Calculated properties

Al<sub>2</sub>CTe (#160), Cd-on-Al substitution (Cd<sub>Al</sub>) (4-fold site), 1 out of 32 | DFT-PBEsol | theoretical gap between filled and empty levels: 0.000 eV | theoretical widest gap near the Fermi level: 0.230 eV
ordered Sn<sub>0.25</sub>Si<sub>0.75</sub>C(11-20) surface (#156), thickness t = 8.1 Å | PBE+D3 | electron affinity: 4.66 eV
C, substitutional N atom (N<sub>C</sub>) in a sheet, 1 out of 54 | DFT-PBE (remark: doubtful) | work function: 3.85 eV
GaInSeTe (#160), 2D slab, thickness 1 layer | revPBE+D3(BJ) (remark: doubtful) | electron affinity: 3.53 eV
fluorite-type CoSi<sub>2</sub>(111) surface (#225), thickness t = 18.6 Å | DFT-PBEsol | work function: 5.07 eV [experimental value: CoSi2 (Fm-3m): work function 4.55 eV (polycrystal)]
ordered Si<sub>0.5</sub>Ge<sub>0.5</sub> (#44), N-on-Ge substitution (N<sub>Ge</sub>), 1-in-16 doping, with -1% equibiaxial strain parallel to (001), a {100} plane of the underlying tetragonal lattice | DFT-PBEsol | mean distance from the doped site to its 4 nearest neighbours: 2.211 Å | change in volume per atom: -5.295 %
ordered NiSi<sub>0.5</sub>Ge<sub>0.5</sub>(010) surface (#26), thickness t = 11.5 Å | DFT-PBE | work function: 4.36 eV
GeS<sub>3</sub>Sn<sub>4</sub>Te<sub>2</sub>(010) surface (#160), thickness t = 8.3 Å | DFT-PBEsol | surface energy: 0.25 J/m²
AlMnO<sub>3</sub> (#2), Sn-on-Mn substitution (Sn<sub>Mn</sub>), 1 out of 6 | DFT (r2SCAN) | net spin moment of the cell: 5 μB | largest spin moment on one atom: 3.929 μB
ClH<sub>2</sub>NaO (#63) | SevenNet-0 (machine-learned potential) | energy of formation: -1.40 eV per atom
H<sub>4</sub>LiN<sub>2</sub>Na (#43) | DFT-PBEsol | mean electron mass: 0.45 electron masses
AlGaO<sub>3</sub> (#155) | MACE-MPA-0 (machine-learned potential) | volume: 9.3 Å³ per atom
NbSi<sub>4</sub>Ti(110) surface (#22), thickness t = 4.1 Å | PET-OMat-S (machine-learned potential) | surface energy: 1.72 J/m²
NaCrS2 (P-3m1) | DFT-PBEsol | net moment: 0.75 μB per atom
Co<sub>2</sub>Ge<sub>2</sub>Y (#139) | DFT (r2SCAN) | density of states within about 0.4 eV of the Fermi level: 0.572 states/eV per atom
wurtzite InN(10-10) surface (#186), thickness t = 6.1 Å | DFT-PBE | ionization potential: 5.08 eV
ordered Ga<sub>0.5</sub>Al<sub>0.5</sub>Sb (#6), neutral vacancy on the Ga sublattice (V<sub>Ga</sub>) (site 1 of 3), 24-atom cell, μ<sub>i</sub> = μ<sub>i</sub>(pure element) | DFT-PBEsol (remark: doubtful) | defect formation energy: 2.11 eV
TiAl (P-6m2) | DFT-PBEsol | density of states within about 0.2 eV of the Fermi level: 1.285 states/eV per atom | mean Fermi velocity: 2.906 10⁵ m/s
GeMg<sub>4</sub>N<sub>8</sub>Si<sub>2</sub>Sn (#1), B-on-Si substitution (B<sub>Si</sub>) (site 1 of 2), 1 out of 4 | PBEsol+D3 | net spin moment of the cell: 1 μB | largest spin moment on one atom: 0.334 μB
hcp Tc(10-10) surface (#194), thickness t = 14.1 Å | rev-vdW-DF2 (remark: doubtful) | density of states within about 0.2 eV of the Fermi level: 1.046 states/eV per atom
ordered Ge<sub>0.3</sub>Si<sub>0.7</sub> (#8), Sn-on-Ge substitution (Sn<sub>Ge</sub>) (site 1 of 3), 1 out of 9 | DFT-PBE (remark: doubtful: it includes the strain energy of another functional's geometry) | substitution energy: 0.49 eV
BiSbTe3 (R3m), sheet, 3 layers | DFT (r2SCAN) (remark: doubtful) | ionization potential: 4.70 eV
O<sub>3</sub>Pb<sub>2</sub>Zn (#99), Tl-on-Pb substitution (Tl<sub>Pb</sub>) (site 1 of 4), x_Tl = 12.5% | HSE03 (remark: doubtful) | theoretical widest gap near the Fermi level: 2.136 eV | net spin moment of the cell: 0.004 μB | largest spin moment on one atom: 0.059 μB
vacancy-ordered double perovskite Cl<sub>6</sub>Cs<sub>2</sub>Hf(111) surface, thickness t = 17.9 Å | DFT-PBEsol | surface energy: 0.06 J/m²